Calculated properties

PBEsol ΔSCF on r2SCAN+rVV10 geometries run on Ir(111) surface with a 1/4 ML (2×2) oxygen overlayer in fcc hollow sites, Br atom (in Br2Si; bonded to Si, and to Ir of the surface) of reacted SiBr4 (split into Br2Si (on Ir and O) and 2 × Br (on Ir)), 0.98 nm⁻² coverage (remark: its lab check passed, but had no case like this; other products may be lower) finished: binding energy of the Br 3d5/2 photoemission line (zero at the Fermi level, calibrated using one measured line) = 68.99 eV
PBE0-D3(BJ)/SMD//B3LYP-D4 run on Si-O bond breaking in the organosilicate low-k cluster Si(CH3)2(OH)-OSiH3 by HO2⁻ in aqueous solution, the O-O bond of HO2⁻ staying intact, 3 added explicit waters, c(etchant) = 1 mol/L, along the associative path (remark: this method missed its lab check; the change with temperature is unreliable) finished: per-bond log10 TST rate (rate in s⁻¹) for 1 M etchant at T = 80 °C = 2.4
r2SCAN run on amorphous multicomponent oxide with In, Ga and Zn cations in a mole ratio of 1:1:2, O atom (bonded to 2 Ga and 1 Zn; 1.67 Å from the defect) at interstitial H (charge -1; as a hydroxyl; nearest metals Zn at 2.4 Å, Zn at 2.5 Å, Zn at 2.5 Å, Ga at 2.5 Å and Zn at 2.9 Å) (remark: such values missed their lab check; a learned potential made the glass; it may ionize in a larger cell; metals trap two of the electrons, and in HSE06 such forms are almost never as stable as charge +1) finished: C_Q(¹⁷O) = 4.43 MHz, quadrupole asymmetry parameter η = 0.38
r2SCAN with HSE06 band edges run on t-HfO2, substitutional silver impurity at the hafnium site (Ag_Hf), each chemical potential set to the energy per atom of the pure element (remark: not checked against measurements) finished: formation energy (E_F = E_g/2) = 9.58 eV, favoured charge state with the Fermi energy at the middle of the band gap = -3 e
r2SCAN+rVV10 run on amorphous InGaZnO4 with 6.9 OH per nm², band of the antisymmetric W-F stretch of F bonded to W (the higher in wavenumber of 2 such; one mode per cell) at the reacting site before the step O-WF5* + H2O → O-WF4(OH)* + HF (earlier: WF6 binds at O-H and loses F as HF), 1.2 nm² cell (remark: such values missed their lab check in r2SCAN+rVV10; one small patch, and a learned potential made the glass; less sure, as it couples to atoms that were held) finished: harmonic vibrational frequency = 592 cm⁻¹, harmonic wavenumber ν̃ of the deuterated analogue (D instead of H) = 589 cm⁻¹
HSE06 run on wurtzite GaN (P63mc), Ca on Ga's site, charge +1, spin 1, about Cs symmetry, nucleus: Ga with 4 N at 1.92 to 1.96 Å, 1.96 Å from the atom with the most spin, mean of 4 alike finished: C_Q(⁶⁹Ga) = 21.8 MHz, η = 0.30, net unpaired spin inside the atomic Voronoi polyhedron = -0.008 electrons, local s-channel spin population (PAW-sphere projection) = -0.006 electrons, spin-up minus spin-down p occupation in the atom's PAW sphere = -0.011 electrons, atomic d spin population ρ_d (PAW sphere) = 0.009 electrons
ωB97X-D3(BJ) run on the gas-phase abstraction Si(CH3)3(N(CH3)2) + NH2 → Si(CH2)(CH3)2(N(CH3)2) + NH3 finished: length of the newly formed N–H bond in the second product = 1.01 angstrom, Mayer bond order of the new N-H bond in the second product = 1.00, N Hirshfeld charge (product 2) = -0.33 e
transition-state theory on RPBE with r2SCAN+rVV10's prefactor run on single Al adatom at an A-type step on Al(111) with 50% Sb in the edge row, at every other site (remark: the same calculation in r2SCAN+rVV10 missed its lab check on barriers; the adatom is metastable, as it's lower once it enters or rearranges the surface; the added element's arrangement is assumed) finished: single-path hop rate of a step-attached adatom along the step foot at 25 °C = 1.3e+09 s⁻¹, single-path hop rate of a step-attached adatom along the step foot at 100 °C = 6.2e+09 s⁻¹, single-path hop rate of a step-attached adatom along the step foot at 250 °C = 3.8e+10 s⁻¹, single-path hop rate of a step-attached adatom along the step foot at 400 °C = 1.1e+11 s⁻¹
HSE06 on r2SCAN geometries run on amorphous Ga-Zn oxide (Ga:Zn = 2:1), O atom (bonded to 2 Ga and 1 Zn; to 3 Ga without the defect; 3.63 Å from the defect) at interstitial H (charge -1; as a hydroxyl; nearest metals Ga at 2.4 Å, Zn at 2.5 Å, Ga at 2.7 Å, Zn at 2.8 Å and Ga at 2.9 Å) (remark: such values missed their lab check; a learned potential made the glass; metals trap two of the electrons; includes a lasting rearrangement of the glass) finished: C_Q(¹⁷O) = 3.48 MHz
PBE0-D3(BJ)/SMD//B3LYP-D4 run on H3PO4-promoted hydrolytic cleavage of the SiF2-NH bond (Si–N) in cyclic SiF2NH(SiH2NH) (a cluster model for silicon nitride) in water, 3 additional explicit water molecules, 1 M etchant, associative pathway, not the lowest path found (remark: this method missed its lab check; ωB97M-V's Si-N barriers are far below those from measured etch rates) finished: Gibbs free energy of activation ΔG‡ at 25 °C for the greatest climb from the reactants or any previously reached minimum = 79.2 kJ mol⁻¹
r2SCAN on HSE06 geometries run on α-quartz SiO2, substitutional carbon impurity at the oxygen site neighboring a lithium interstitial (C_O–Li_i), charge 0, spin 1/2, about C1 symmetry, nucleus: O with 2 Si at 1.61 to 1.62 Å, 2.8 Å from the atom with the most spin finished: ¹⁷O C_Q = -4.96 MHz, net unpaired spin inside the atomic Voronoi polyhedron = 0.030 electrons
HISS run on near-interface B_Si in SiO2/4H-SiC (polar faces), 1.5 Å into the 4H-SiC from interface 2, the C face, (000-1), of 4H-SiC against SiO2, at a site bonded to 4 C, Fermi level at the VBM of 4H-SiC, against α-rhombohedral B and Si (remark: one site in one model; not checked against measurements) finished: formation energy for a defect charge of +1 = 1.67 eV, formation energy for a defect charge of 0 = 2.52 eV, formation energy for a defect charge of -1 = 3.88 eV
r2SCAN+rVV10//rev-vdW-DF2 run on CO adsorbed on Ru/Si-terminated CsCl-type RuSi(110) precovered with 6.2 CO per nm², slab cell with a surface area of 0.97 nm² (remark: the same calculation in rev-vdW-DF2 missed its lab check on clean surfaces) finished: adsorption energy, with more negative values meaning stronger binding = -1.54 eV, adsorption energy penalty vs. the clean surface (positive = weaker binding) = 0.33 eV
HSE06 on r2SCAN+rVV10 geometries run on Ce in place of Hf at the 180° domain wall on (010) in polar orthorhombic (Pca21) Hf0.5Zr0.5O2, with the tetragonal pattern kept and the polar layers in register, cations ordered in planes that alternate along c, charge 0, defect at (0, 0, 0) of the non-polar parent's cell, one defect per 53 Å² of wall (remark: not checked against measurements) finished: absolute value of the defect energy difference between the two domains = 0.001 eV
r2SCAN run on Cl diffusion along the coincidence interface of Cu(111) with Al-terminated wurtzite AlN(0001), matched at 13:9 surface cells, rotated by 13.9°, AlN strained by -2.2% and -2.2% (remark: this method missed its lab check; an idealized interface) finished: relative energy of substitutional Cl, referenced to the most stable Cl state there = 0.00 eV, excess energy of the Cl_Cu–V_Cu defect complex over the most favorable Cl state there = 0.48 eV, interstitial or interstitialcy Cl defect energy, with the most stable Cl state there as zero = 1.68 eV
HSE06 run on C interstitial near the Si4O5N2–Si(001) interface, 0.7 Å into the Si from interface 2, bonded to 1 H + 3 Si at charge +2, bonded to 3 Si at charge -2 (remark: one site in one model; the defect moves or rebonds away from this site; this method missed its lab check; includes rebonding) finished: energy level above the valence band of silicon for a vertical change of charge state from 0 to +1 = -0.07 eV, energy gained by relaxing the defect in charge state +1 from the geometry of charge state 0 = 0.37 eV, ΔQ = (Σ m_i ΔR_i²)^½ between charge states +1 and 0 = 6.7 amu^½ Å